According to r²SCAN, the (100) face of HfPdCuSi2 (I-4m2) (film thickness 7.5 Å) has a DOS within ~0.2 eV of EF of 0.348 states/eV per atom.
According to HSE, the (11-20) surface of Ta4C2SbAs (P-6m2) (6.6 Å film) has a DOS within ~0.2 eV of EF of 0.394 states/eV per atom.
At the r²SCAN level, MgZr3 (Pmmn) shows a DOS within ~0.2 eV of EF of 0.905 states/eV per atom.
At the optB88-vdW level, the (10-10) surface of Zr6VGa2 (P-62m) (19.6 Å film) shows a DOS within ~0.2 eV of EF of 1.071 states/eV per atom.
At the HSE level, the (110) face of MgAuAg3 (Cmcm) (film thickness 7.9 Å) shows a DOS within ~0.2 eV of EF of 0.257 states/eV per atom.
According to optPBE-vdW, the (0001) face of BaMg3 (P6_3/mmc) (film thickness 8.0 Å) has a DOS within ~0.2 eV of EF of 0.973 states/eV per atom.
At the GGA-PBEsol level, the (001) surface of Pt5B2 (C2/c) (11.4 Å film) shows a DOS within ~0.2 eV of EF of 0.463 states/eV per atom.
At the GGA-PBEsol level, the (110) surface of TiRu2Pt2Al3 (P4mm) (8.7 Å film) shows a DOS within ~0.2 eV of EF of 0.544 states/eV per atom.
According to BEEF-vdW, Zr3Ir2PdAl3 (P-62m) has a DOS within ~0.2 eV of EF of 0.427 states/eV per atom.
At the optB88-vdW level, the (11-20) face of Co2PtNiCu4 (P3m1) (film thickness 5.1 Å) shows a DOS within ~0.2 eV of EF of 0.990 states/eV per atom, a spin polarization around the Fermi energy of -65.26 % and a maximum local spin moment of 1.855 μB.
According to SOGGA, the (110) face of MnP-type IrSi (Pnma) (film thickness 9.8 Å) has a DOS within ~0.2 eV of EF of 0.394 states/eV per atom.
According to HSE, the (100) face of SrMg2Ag4 (I4/mmm) (film thickness 14.3 Å) has a DOS within ~0.2 eV of EF of 0.381 states/eV per atom.
At the HSE level, the (11-20) face of Ru3PtAl4 (R-3m) (film thickness 4.2 Å) shows a DOS within ~0.2 eV of EF of 0.569 states/eV per atom.
At the r²SCAN level, the (110) face of Ti3SiO (Cmcm) (film thickness 9.0 Å) shows a DOS within ~0.2 eV of EF of 0.677 states/eV per atom.
At the GGA-PBEsol level, Ti2Ga (Cmcm) shows a DOS within ~0.2 eV of EF of 1.010 states/eV per atom.
At the HSE level, a (100) thin film of PdAg3 (approximately 12 Å in thickness, {0001}-oriented with respect to the parent hexagonal axes) shows a DOS within ~0.2 eV of EF of 0.202 states/eV per atom.